Computed values

C4H6NiO6 [P21/c] was studied in HSE06, where its electronic permittivity equals 2.61, its refractive index equals 1.61, its birefringence equals 0.078, its reflectance below the gap equals 0.055 and its electronic polarisability equals 12.1 Å³ per formula unit. orthorhombic FeSbO4 [Cmmm, No. 65] was studied in HSE06, where its electronic permittivity equals 4.66, its refractive index equals 2.16, its birefringence equals 0.191, its reflectance below the gap equals 0.134 and its electronic polarisability equals 8.75 Å³ per formula unit. Within HSE06, rhombohedral MgZrB2O6 [R-3, No. 148] is found to have an electronic permittivity of 3.26, a refractive index of 1.81, a birefringence of 0.115, a reflectance below the gap of 0.082 and an electronic polarisability of 10.1 Å³ per formula unit. Within r2SCAN and r2SCAN+rVV10, orthorhombic InAgTeSe [I212121, No. 24] is found to have an electronic permittivity of 9.12, an ionic permittivity of 2.78, a refractive index of 3.02, a birefringence of 0.033, a reflectance below the gap of 0.253 and an electronic polarisability of 21.2 Å³ per formula unit. Within r2SCAN+U and HSE06, tetragonal V2FeO4 [I41/a, No. 88] is found to have an electronic permittivity of 5.01, an ionic permittivity of 12.7, a refractive index of 2.24, a birefringence of 0.001, a reflectance below the gap of 0.146 and an electronic polarisability of 10.4 Å³ per formula unit. Within HSE06, MgCd3Te4 [I-42m] is found to have an electronic permittivity of 6.41, a refractive index of 2.53, a birefringence of 0.002, a reflectance below the gap of 0.188 and an electronic polarisability of 42.1 Å³ per formula unit. orthorhombic CuLaSrSe3 [Cmcm, No. 63] was studied in HSE06, where its electronic permittivity equals 6.27, its refractive index equals 2.50, its birefringence equals 0.151, its reflectance below the gap equals 0.184 and its electronic polarisability equals 23.8 Å³ per formula unit. Ni2FeO2(BO3) [Pbam] was studied in HSE06, where its electronic permittivity equals 4.40, its refractive index equals 2.10, its birefringence equals 0.088, its reflectance below the gap equals 0.125 and its electronic polarisability equals 10.8 Å³ per formula unit. Within r2SCAN and r2SCAN+rVV10, monoclinic PtP2S6 [C2, No. 5] is found to have an electronic permittivity of 8.42, an ionic permittivity of 1.02, a refractive index of 2.90, a birefringence of 0.888, a reflectance below the gap of 0.238 and an electronic polarisability of 31.7 Å³ per formula unit. tetragonal PdKPS4 [P42/mnm, No. 136] was studied in HSE06, where its electronic permittivity equals 3.90, its refractive index equals 1.97, its birefringence equals 0.309, its reflectance below the gap equals 0.107 and its electronic polarisability equals 22.4 Å³ per formula unit. orthorhombic Cd2MgO3 [Cmc21, No. 36] was studied in r2SCAN, where its electronic permittivity equals 4.28, its ionic permittivity equals 4.40, its refractive index equals 2.07, its birefringence equals 0.020, its reflectance below the gap equals 0.121 and its electronic polarisability equals 10.9 Å³ per formula unit. orthorhombic CrAlF5 [Immm, No. 71] was studied in HSE06, where its electronic permittivity equals 2.07, its refractive index equals 1.44, its birefringence equals 0.012, its reflectance below the gap equals 0.032 and its electronic polarisability equals 5.25 Å³ per formula unit. CuGa2SeS3 [P1] was studied in HSE06, where its electronic permittivity equals 9.72, its refractive index equals 3.12, its birefringence equals 0.640, its reflectance below the gap equals 0.264 and its electronic polarisability equals 26.4 Å³ per formula unit. Within HSE06, orthorhombic CrBa2O4 [Pnma, No. 62] is found to have an electronic permittivity of 3.77, a refractive index of 1.94, a birefringence of 0.085, a reflectance below the gap of 0.102 and an electronic polarisability of 13.6 Å³ per formula unit. monoclinic BiAgBaS3 [P21/m, No. 11] was studied in r2SCAN and r2SCAN+rVV10, where its electronic permittivity equals 7.38, its ionic permittivity equals 31.0, its refractive index equals 2.72, its birefringence equals 0.393, its reflectance below the gap equals 0.213 and its electronic polarisability equals 25.2 Å³ per formula unit. orthorhombic SrGeOSe2 [P212121, No. 19] was studied in HSE06, where its electronic permittivity equals 4.48, its refractive index equals 2.12, its birefringence equals 0.172, its reflectance below the gap equals 0.128 and its electronic polarisability equals 16.0 Å³ per formula unit. Within HSE06, triclinic Al2ZnTeSe3 [P1, No. 1] is found to have an electronic permittivity of 6.01, a refractive index of 2.45, a birefringence of 0.021, a reflectance below the gap of 0.177 and an electronic polarisability of 26.6 Å³ per formula unit. Within HSE06, triclinic Ge2WF8 [P-1, No. 2] is found to have an electronic permittivity of 2.69, a refractive index of 1.64, a birefringence of 0.116, a reflectance below the gap of 0.059 and an electronic polarisability of 14.0 Å³ per formula unit. Within HSE06, monoclinic AuCuSeS3 [P21/m, No. 11] is found to have an electronic permittivity of 9.95, a refractive index of 3.16, a birefringence of 0.603, a reflectance below the gap of 0.269 and an electronic polarisability of 22.0 Å³ per formula unit. Within HSE06, tetragonal MgCu2O4 [I41/amd, No. 141] is found to have an electronic permittivity of 4.88, a refractive index of 2.21, a birefringence of 0.761, a reflectance below the gap of 0.142 and an electronic polarisability of 10.6 Å³ per formula unit. Within HSE06, Sr3CoN3 [P63/m] is found to have an electronic permittivity of 6.52, a refractive index of 2.55, a birefringence of 0.595, a reflectance below the gap of 0.191 and an electronic polarisability of 20.5 Å³ per formula unit. Within HSE06, triclinic GaSeS [P1, No. 1] is found to have an electronic permittivity of 6.47, a refractive index of 2.54, a birefringence of 0.549, a reflectance below the gap of 0.190 and an electronic polarisability of 10.8 Å³ per formula unit. In experiments on AlAgS2 (chalcopyrite, I-42d), the refractive index is 2.3. Within HSE06, trigonal AlAgS2 [P3m1, No. 156] is found to have an electronic permittivity of 6.45, a refractive index of 2.54, a birefringence of 0.151, a reflectance below the gap of 0.189 and an electronic polarisability of 11.3 Å³ per formula unit. β-BiCsS2 [P21/c, No. 14] was studied in HSE06, where its electronic permittivity equals 5.24, its refractive index equals 2.29, its birefringence equals 0.390, its reflectance below the gap equals 0.154 and its electronic polarisability equals 18.6 Å³ per formula unit.